Computed values

| Crystal | Case | Method | Remark | Result |
|---|---|---|---|---|
| freestanding Hf0.5Zr0.5O2 membrane with (001) faces and 2 cation layers, derived from the antipolar orthorhombic Pbca polymorph | Miller indices referred to a 10.0 × 5.2 × 5.1 Å cell, alternating Hf and Zr planes, clean surface | r2SCAN on r2SCAN+rVV10 geometries | not checked against measurements; the film left that phase as it relaxed, and what it became depends on the search | surface excess energy per unit area relative to the parent crystal, averaged over both sides 1.456 J m-2; ΔE vs. bulk monoclinic (P21/c) 1234.3 meV per cation; absolute difference in E_vac between the top and bottom surfaces 0.65 eV |
| unsupported (101) nanosheet comprising 8 cationic layers of t-HfO2 (P42/nmc) | lattice allowed to relax in the film plane, areas evaluated as cut, nothing adsorbed, axes of the 3.6 × 3.6 × 5.2 Å cell | r2SCAN+rVV10 | not checked against measurements; the film left that phase as it relaxed, and what it became depends on the search | surface excess energy per unit area relative to the parent crystal, averaged over both sides 1.045 J m-2; ΔE vs. bulk monoclinic (P21/c) 309.9 meV per cation; absolute difference in E_vac between the top and bottom surfaces 0.00 eV |
| a free-standing (011) film of 8 cation layers cut from polar orthorhombic (Pca21) ZrO2 | polar axis c, 1×2 cell, with 1 × (OH⁻ added on the positive face and H⁺ added on the negative face) per 76 Å² cell | LDA on r2SCAN+rVV10 geometries | not checked against measurements; includes the effect of the field from its faces' net charge | surface excess energy per unit area relative to the parent crystal and gaseous H2O at 0 K, averaged over both sides 1.471 J m-2; relative energy ΔE taking the bulk m-phase (P21/c) and isolated H2O at 0 K as zero 474.4 meV per cation |
| (0001) slab in vacuum with 5 cation layers cleaved from bulk wurtzite AlN (space group P6_3mc) | bare, faces named by its polarization as cut | one-shot HSE06 on r2SCAN+rVV10 orbitals and geometries | not checked against measurements; the film left that phase as it relaxed, and what it became depends on the search | surface excess energy per unit area relative to the parent crystal, averaged over both sides 2.623 J m-2; total energy with respect to the bulk wurtzite structure (space group P63mc) 545.7 meV per cation |